At the DFT-PBEsol level, NV2Zn in P6_3/mmc, No. 194 shows a lowest q = 0 optical phonon frequency ν_opt (minus sign if imaginary) of 88.21 1/cm. At the PET-OMat-S (machine-learned potential) level, CsZnAs in P-6m2 shows a lowest q = 0 optical phonon frequency ν_opt (minus sign if imaginary) of 51.22 1/cm. According to DFT (r2SCAN), Cl6GeRbV in P312, No. 149 has a lowest q = 0 optical phonon frequency ν_opt (minus sign if imaginary) of 44.84 1/cm. According to PET-MAD-S 1.6 (machine-learned potential), HfLaRh2 in P4/mmm, No. 123 has a lowest q = 0 optical phonon frequency ν_opt (minus sign if imaginary) of 55.88 1/cm. According to PET-OMAD-S (machine-learned potential), AlGaMg4Pd2 in P-6m2, No. 187 has a lowest q = 0 optical phonon frequency ν_opt (minus sign if imaginary) of 80.10 1/cm. At the DFT-PBEsol level, Mn3SiTi2 in P6_3/mmc, No. 194 shows a lowest q = 0 optical phonon frequency ν_opt (minus sign if imaginary) of 143.0 1/cm. According to DFT-PBEsol, As3Ga5PSb in R3m, No. 160 has a lowest q = 0 optical phonon frequency ν_opt (minus sign if imaginary) of 37.82 1/cm. At the PET-OMat-S (machine-learned potential) level, CoRu3Si5W in P4mm, No. 99 shows a lowest q = 0 optical phonon frequency ν_opt (minus sign if imaginary) of 58.79 1/cm.